Calculated properties

r2SCAN shifted to the HSE06 gap predicts that monoclinic K2Cr3O10 (space group #14) has a refractive index at 589 nm (at 16° from c) of 1.99, a refractive index at 589 nm (along b) of 2.02 and a refractive index at 589 nm (at 56° from a) of 2.08.

r²SCAN gives orthorhombic La3Ir2Cu3 (space group #63) a mean Bader basin volume (La) of 22.6 Å³, a mean Bader basin volume (Ir) of 27.1 Å³ and a mean Bader basin volume (Cu) of 19.0 Å³.